formula; symmetry; system; method; remark; result
tetragonal GaIn2Zr; I4/mmm, #139; neutral point defect Vac_{Ga}, 36-site supercell; DFT (r2SCAN); -; "average outward relaxation of the first-neighbor shell around the defect -0.018 angstrom; maximum change in position of a host atom 0.135 angstrom"
hexagonal GaMnLa3Se7; P6_3, #173; -; hybrid DFT (HSE06); not the ground state; "calculated maximum gap around the Fermi energy 2.493 eV; calculated HOMO-LUMO energy gap ΔE_HL 2.493 eV; maximum atom-resolved spin moment 4.564 μ_B"
monoclinic HgCdSn2S4; P2/m, #10; -; DFT (r2SCAN); -; "ρ 5.405 g cm⁻³; mean nearest-neighbor separation 2.842 angstrom; average distance between Hg and its 12 nearest neighbours 3.672 angstrom; average distance between Cd and its 12 nearest neighbours 3.672 angstrom"
rhombohedral Ga3B2P3Sb2; R3m, #160; -; hybrid DFT (HSE06); -; calculated E_g 0.00 eV
In5GaP6; C222; neutral P interstitial, 24-atom cell, from the pure elements; DFT (PBEsol); -; formation enthalpy 2.97 eV
MgBi4O8; P-1; F substituting for O (next to 3 Bi), 1 in 16; DFT (r2SCAN); -; substitutional energy -1.70 eV
C49 TiSi2; Cmcm, #63; point defect Mo_{Si} (12-fold site), 12.5% Mo doping; vdW-DF3-opt1; -; N(E) within ~0.4 eV of E_F 0.474 states/eV per atom
tetragonal NbTiK2O6; P4mm, #99; point defect Bi_{Ti}, 1-in-4 replacement; vdW-DF-cx; -; "N(E) within ~0.4 eV of E_F 0.394 states/eV per atom; total magnetic moment per cell 0.001 μ_B; maximum atom-resolved spin moment 0.000 μ_B"
tetragonal ZnPt4Fe; P4/mmm, #123; (110) face, thickness t = 7.7 Å; DFT (PBEsol); -; magnetic moment per atom 0.63 μ_B/atom
SnSiS2Te2; P21; -; PET-OMat-S+D3(BJ) (machine-learned potential); -; "G_VRH 8.28 GPa; VRH Young's modulus 20.80 GPa; maximum zone-centre phonon frequency ω_max of the modelled cell 508.3 1/cm; mixing enthalpy with respect to P21/c SiSTe and P21/c SnSTe 2.851 meV atom⁻¹; Poisson's ratio ν_H in the Hill approximation 0.255"
trigonal Zn2Au2Ca3Sb4; P-3m1, #164; neutral point defect Sb_{Zn}, 44-atom supercell, elemental reference states; r2SCAN-L; doubtful: it includes the strain energy of another functional's geometry; formation enthalpy 1.54 eV
orthorhombic Pd5Te; Cmmm, #65; -; DFT (r2SCAN); -; formation energy per atom -0.17 eV per atom
monoclinic Pt3SnS8; P2/m, #10; free-standing 2D crystal, 1-layer slab; HLE17; -; calculated minimum direct energy gap 1.855 eV
orthorhombic AlCuSeTe; I2_12_12_1, #24; -; SCAN; doubtful: it includes the strain energy of another functional's geometry; formation energy per atom -0.53 eV per atom
rhombohedral In2Mg3O6; R3m, #160; point defect Pb_{In} (5-fold site), 1-in-6 replacement; B3LYP; doubtful: the cells may differ in a second way, such as a distortion that only some of them made, so their differences needn't come from the stated change; "calculated maximum gap around the Fermi energy 1.523 eV; total magnetic moment per cell 0.500 μ_B; maximum atom-resolved spin moment 0.109 μ_B"
β-MoGe2; I4/mmm; Pb substituting for Mo, 6.25% Pb; mBEEF; -; N(E) within ~0.4 eV of E_F 0.296 states/eV per atom
orthorhombic Al2CuRh; Cmme, #67; -; HSE12s; -; N(E) within ~0.4 eV of E_F 0.081 states/eV per atom
rhombohedral Hg2NaRbBr6; R-3, #148; (11-20) face, thickness t = 7.1 Å; hybrid DFT (HSE06); doubtful: it includes the strain energy of another functional's geometry; specific surface energy 0.03 J/m²
tetragonal In5Ti2; P4/mbm, #127; point defect Mg_{In} (site 2 of 2), 1-in-20 replacement; DFT (PBEsol); -; N(E) within ~0.4 eV of E_F 0.703 states/eV per atom
La2Pd6Sn; P-3m1; (10-11) surface, 15.4 Å film; r2SCAN+D3(BJ)-ATM; -; N(E) within ~0.2 eV of E_F 0.540 states/eV per atom
orthorhombic Zn2HgTe3; Imm2, #44; (010) face, thickness t = 6.6 Å; DFT (PBEsol); -; specific surface energy 0.33 J/m²
monoclinic Zn5MgO6; C2/m, #12; -; DFT (r2SCAN); -; cell volume per atom 9.7 Å^3/atom
monoclinic Al2Zn9Sc3; C2/m, #12; neutral point defect Vac_{Al}, 28-atom supercell, elemental reference states; DFT (r2SCAN); -; formation enthalpy 1.57 eV
Mn7FeAl8; Cmmm; middle pair; PBEsol+DMFT; -; "largest long-lived d-shell local moment in the paramagnetic state 2.108 μ_B; largest instantaneous d-shell magnetic moment 2.645 μ_B"